First-principles data

According to r2SCAN+U, AlLiMo4O8 in Pmc21 has a crystallographic density Dx of 5.57 g/cm³ and a formation energy with respect to competing phases of 46 meV atom⁻¹.
At the DFT (r2SCAN) level, ordered In0.4Al0.6N in P21 shows a crystallographic density Dx of 5.17 g/cm³, a formation energy with respect to competing phases of 27 meV atom⁻¹ and a cohesion energy of 4.94 eV per atom.
According to DFT (r2SCAN), AlPtSr in P-6m2 has a crystallographic density Dx of 6.87 g/cm³, a formation energy with respect to competing phases of 73 meV atom⁻¹, a cohesion energy of 4.56 eV per atom and a DOS at the Fermi level of 0.58 per eV per atom.
At the DFT (r2SCAN) level, half-Heusler NbRuSb shows a crystallographic density Dx of 8.97 g/cm³, a formation energy with respect to competing phases of -215 meV atom⁻¹ and a cohesion energy of 5.62 eV per atom.